Simulation summary

CoMoRu (space group Amm2) (biaxially strained by -0.5% in the (001) plane) was studied in r²SCAN, where its DOS near E_F (about ±0.2 eV) equals 0.902 states/eV per atom, its energy relative to the unstrained structure equals 1.108 meV per atom and its avg. in-plane stress (+ = tension) equals -2.785 GPa.
Ca6MoO18W3 (space group R3) was studied in r²SCAN (remark: doubtful), where its m_h* (harmonic average over directions) equals 7.265 m0.